Simulation summary

Formula  System  Theory  Remark  ⁷¹Ga C_Q [MHz]
amorphous InGaZnO4 of low density (4.75 g/cm³)  Ga atom (bonded to 4 O; 3.28 Å from the defect) at an O vacancy holding one H (charge +1; as H on metal; the missing O was bonded to 2 In and 1 Ga; nearest metals Ga at 1.8 Å, In at 2.3 Å, In at 2.7 Å, Zn at 3.2 Å and In at 3.5 Å)  LAK on r²SCAN geometries  such values missed their lab check; a learned potential made the glass; the sign means little, as η is near 1  -20.5